Simulation summary

Sulfur incorporated on the silicon sublattice in 4H-SiC (quasi-cubic Si site, spin moment 0 μB in charge state +2 and 1 μB in charge state +1) was studied in DFT (r2SCAN) (remark: the same atoms are lower as another defect; this method missed its lab check), where its (2+/+) defect level above the top of the valence band equals 1.59 eV and its (2+/+) defect level below the bottom of the conduction band equals 1.02 eV.
S on Ge's site in zinc-blende GeSi (space group F-43m) was studied in DD-RSH-CAM, where its (2+/+) defect level above the top of the valence band equals 0.31 eV, its (2+/+) defect level below the bottom of the conduction band equals 0.70 eV, its (+/0) defect level above the top of the valence band equals 0.64 eV and its (+/0) defect level below the bottom of the conduction band equals 0.37 eV.
A magnesium interstitial defect in α-Si3N4 was studied in DD-RSH-CAM (remark: a lower state may be missing; this method missed its lab check), where its (2+/0) defect level above the top of the valence band equals 4.89 eV and its (2+/0) defect level below the bottom of the conduction band equals 2.37 eV.
Within r²SCAN+rVV10, an adatom of Li on free-standing monolayer 2H-MoSe2 (remark: such values missed their lab check) is found to have a (+/0) defect level above the top of the valence band of 1.19 eV, a (+/0) defect level below the bottom of the conduction band of 0.38 eV and a defect level ε(+1/0) with respect to the vacuum level of -4.39 eV.
Within G₀W₀@r²SCAN + r²SCAN relaxation energies, an arsenic interstitial defect in Al7BN8 (space group Cm) (chemically ordered alloy) (remark: a lower state may be missing; the host's gap may be too narrow; not converged with the cell's size; not checked against measurements) is found to have a (2+/+) defect level above the top of the valence band of 2.70 eV, a (+/0) defect level above the top of the valence band of 3.37 eV, a (0/-) defect level above the top of the valence band of 3.47 eV and a (-/2-) defect level above the top of the valence band of 4.79 eV.
Within dielectric-dependent range-separated hybrid r²SCAN, a vacancy of Se in free-standing monolayer WSe2 (2H) under 2% biaxial compression (remark: such values missed their lab check) is found to have a (0/-) defect level above the top of the valence band of 2.04 eV, a (0/-) defect level below the bottom of the conduction band of 0.63 eV and a defect level ε(0/-1) with respect to the vacuum level of -3.66 eV.
Gallium incorporated on the tungsten sublattice in 2H-WS2 was studied in hybrid DFT (HSE06) (remark: a lower state may be missing; not checked against measurements), where its (0/-) defect level above the top of the valence band equals 0.45 eV, its (0/-) defect level below the bottom of the conduction band equals 1.14 eV, its (-/2-) defect level above the top of the valence band equals 0.95 eV and its (-/2-) defect level below the bottom of the conduction band equals 0.64 eV.
Interstitial W in wurtzite GaN (space group P63mc) (net spin 2 μB at charge +2 and 1 μB at charge +1, in a metastable form at charge +1) was studied in hybrid DFT (HSE06), where its (2+/+) defect level above the top of the valence band equals 2.83 eV and its (2+/+) defect level below the bottom of the conduction band equals 0.38 eV.
Within r²SCAN+rVV10 with HSE06 band edges, lanthanum incorporated on the molybdenum sublattice in 2H-MoS2 (space group P6_3/mmc) (remark: not converged with the cell's size; less sure for a partly filled d or f shell; a charge may not be stable; this method missed its lab check) is found to have a (2-/3-) defect level above the top of the valence band of 1.36 eV and a (2-/3-) defect level below the bottom of the conduction band of 0.11 eV.
Na on Hf's site in HfZrO4 (space group P21) (an ordered alloy) was studied in G₀W₀@r²SCAN + r²SCAN relaxation energies (remark: the host's gap may be too narrow; the carriers probably lie mostly on the host's atoms; not converged with the cell's size; not checked against measurements), where its (-/3-) defect level above the top of the valence band equals 1.44 eV.
Bromine incorporated on the oxygen sublattice in monoclinic HfO2 (space group P2_1/c) (lowest formation energy configuration for each q) was studied in DD-r²SCAN (remark: not checked against measurements), where its (+/0) defect level above the top of the valence band equals 5.78 eV, its pressure coefficient of the energy separation from the VBM up to the (+1/0) level equals 21 meV/GPa and its d[E_C − ε(+1/0)]/dP equals -13 meV/GPa.
Hg on Ga's site in InGaZnO4 (space group P2/m) (with its cations ordered, net spin 0 μB at charge +1 and 1 μB at charge 0) was studied in hybrid DFT (HSE06), where its (+/0) defect level above the top of the valence band equals 0.41 eV and its (+/0) defect level below the bottom of the conduction band equals 2.61 eV.
Within DFT (r2SCAN), Ni_i in a-SiCN:H ([H] = 39 at.%) (cell average, taking the minimum-energy configuration from each cell) (remark: not checked against measurements; the glass is a bond-switching model; charge or spin leaves the guest in some cells; inside a band) is found to have a (3+/2+) defect level above the top of the valence band of -1.10 eV.
Within r²SCAN with HSE06 band edges + a polaron self-interaction correction, gold incorporated on the yttrium sublattice in C-type Y2O3 (24d site, 6-fold O coordination, mean distance 2.28 Å) (remark: spin-orbit coupling matters here, and is left out; less sure for a partly filled d or f shell; may be too deep; a charge may not be stable; the host's gap may be too narrow) is found to have a (+/0) defect level above the top of the valence band of 1.42 eV and a (+/0) defect level below the bottom of the conduction band of 4.23 eV.
A beryllium interstitial defect in Si (total spin moment of 1 μB in the +1 charge state and 0 μB in the 0 charge state, with a metastable structure in the 0 charge state) was studied in hybrid DFT (HSE06), where its (+/0) defect level above the top of the valence band equals 0.91 eV and its (+/0) defect level below the bottom of the conduction band equals 0.22 eV.
Within r²SCAN+rVV10, S on O's site in free-standing monolayer SnO (remark: such values missed their lab check) is found to have a (+/0) defect level above the top of the valence band of -0.12 eV, a (+/0) defect level below the bottom of the conduction band of 3.54 eV, a defect level ε(+1/0) with respect to the vacuum level of -5.97 eV, a (0/-) defect level above the top of the valence band of 2.87 eV, a (0/-) defect level below the bottom of the conduction band of 0.54 eV and a defect level ε(0/-1) with respect to the vacuum level of -2.98 eV.
Interstitial N in AlSb (space group F-43m) was studied in hybrid DFT (HSE06) (remark: a lower state may be missing; spin-orbit coupling matters here, and is left out; a charge may not be stable; this method missed its lab check), where its (+/0) defect level above the top of the valence band equals 0.04 eV and its (+/0) defect level below the bottom of the conduction band equals 1.72 eV.
Se on As's site in zinc-blende InAs (space group F-43m) was studied in DD-RSH-CAM + a hydrogenic model with r²SCAN's band mass (remark: spin-orbit coupling matters here, and is left out; this method missed its lab check), where its (+/0) defect level above the top of the valence band equals 0.53 eV and its (+/0) defect level below the bottom of the conduction band equals 0.00 eV.
Within DD-r²SCAN, the vacancy next to substitutional germanium in diamond (C) (μ_tot(q = 0) = 2 μB, μ_tot(q = -1) = 1 μB) is found to have a (0/-) defect level above the top of the valence band of 2.05 eV and a (0/-) defect level below the bottom of the conduction band of 3.54 eV.
Within r²SCAN with HSE06 band edges, a tungsten interstitial defect in α-Ga2O3 (remark: a lower state may be missing; spin-orbit coupling matters here, and is left out; less sure for a partly filled d or f shell; an unsure finite-size correction; a charge may not be stable; the host's gap may be too narrow) is found to have a (4+/3+) defect level above the top of the valence band of 3.14 eV, a (4+/3+) defect level below the bottom of the conduction band of 1.50 eV, a (3+/2+) defect level above the top of the valence band of 3.19 eV and a (3+/2+) defect level below the bottom of the conduction band of 1.45 eV.
Within DFT (r2SCAN), fluorine incorporated on the oxygen sublattice in α-quartz SiO2 (total spin moment of 1 μB in the 0 charge state and 0 μB in the -1 charge state, with a metastable structure in the 0 charge state) (remark: one charge is never the lowest (negative U); it has rearranged away from the named sites; this method missed its lab check) is found to have a (0/-) defect level above the top of the valence band of 3.84 eV and a (0/-) defect level below the bottom of the conduction band of 2.76 eV.
A titanium interstitial defect in ceria (CeO2) was studied in DD-RSH-CAM (remark: a lower state may be missing; less sure for a partly filled d or f shell; r2SCAN misplaces the host's 4f levels; this method missed its lab check), where its (4+/2+) defect level above the top of the valence band equals 3.02 eV and its (4+/2+) defect level below the bottom of the conduction band equals 2.11 eV.
A titanium interstitial defect in Ta3N5 (space group Cmcm) was studied in DD-RSH-CAM (remark: a lower state may be missing; less sure for a partly filled d or f shell; this method missed its lab check), where its (4+/3+) defect level above the top of the valence band equals 1.39 eV, its (4+/3+) defect level below the bottom of the conduction band equals 0.91 eV, its (3+/2+) defect level above the top of the valence band equals 1.76 eV and its (3+/2+) defect level below the bottom of the conduction band equals 0.54 eV.
Within DFT (r2SCAN), O interstitial in amorphous In-Ga-Zn-O (In:Ga:Zn = 5:1:3) (site average) (remark: a learned potential made the glass; not checked against measurements, and a related check on crystals missed) is found to have a (0/2-) defect level above the top of the valence band of 0.47 eV.
Within DFT (r2SCAN), copper interstitial in amorphous Sc2O3 (cell average, taking the minimum-energy configuration from each cell) (remark: not checked against measurements; a learned potential made the glass) is found to have a (2+/+) defect level above the top of the valence band of 1.54 eV and a (+/-) defect level above the top of the valence band of 3.45 eV.
Interstitial Al in B4C (space group Cm) was studied in G₀W₀@r²SCAN + r²SCAN relaxation energies (remark: a lower state may be missing; the host's gap may be too narrow; not converged with the cell's size; not checked against measurements), where its (+/-) defect level above the top of the valence band equals 2.66 eV and its (-/2-) defect level above the top of the valence band equals 3.43 eV.
Within r²SCAN+rVV10, Hf on Mo's site in free-standing monolayer 2H-MoTe2 (remark: such values missed their lab check) is found to have a (+/0) defect level above the top of the valence band of -0.13 eV, a (+/0) defect level below the bottom of the conduction band of 1.30 eV, a defect level ε(+1/0) with respect to the vacuum level of -5.21 eV, a (0/-) defect level above the top of the valence band of 0.46 eV, a (0/-) defect level below the bottom of the conduction band of 0.71 eV and a defect level ε(0/-1) with respect to the vacuum level of -4.61 eV.
Interstitial W in YAG (Y3Al5O12) (space group Ia-3d) was studied in DD-RSH-CAM (remark: a lower state may be missing; spin-orbit coupling matters here, and is left out; less sure for a partly filled d or f shell; an unsure finite-size correction; the host's gap may be too wide; this method missed its lab check), where its (6+/5+) defect level above the top of the valence band equals 2.14 eV and its (6+/5+) defect level below the bottom of the conduction band equals 5.95 eV.
Within r²SCAN+rVV10 + SOC, Na on In's site in free-standing monolayer InSe (remark: the same atoms are lower as another defect; such values missed their lab check) is found to have a (0/-) defect level above the top of the valence band of 1.24 eV, a (0/-) defect level below the bottom of the conduction band of 0.81 eV, a defect level ε(0/-1) with respect to the vacuum level of -5.00 eV, a (2+/0) defect level above the top of the valence band of -0.23 eV, a (2+/0) defect level below the bottom of the conduction band of 2.28 eV and a defect level ε(+2/0) with respect to the vacuum level of -6.47 eV.
interstitial C inside the layer in free-standing monolayer 1T-SnS2 was studied in r²SCAN+rVV10 + SOC (remark: such values missed their lab check), where its (2+/+) defect level above the top of the valence band equals 0.80 eV, its (2+/+) defect level below the bottom of the conduction band equals 1.15 eV and its defect level ε(+2/+1) with respect to the vacuum level equals -6.31 eV.
Within r²SCAN+rVV10, Sn_N in free-standing monolayer h-BN (remark: such values missed their lab check) is found to have a (+/0) defect level above the top of the valence band of 0.74 eV, a defect level ε(+1/0) with respect to the vacuum level of -5.30 eV, a (0/-) defect level above the top of the valence band of 3.15 eV and a defect level ε(0/-1) with respect to the vacuum level of -2.89 eV.
Within DFT (r2SCAN), lanthanum interstitial in amorphous Al2SiO5 (cell average, taking the minimum-energy configuration from each cell) (remark: not checked against measurements; a learned potential made the glass; charge or spin leaves the guest in some cells) is found to have a (+/0) defect level above the top of the valence band of 3.46 eV.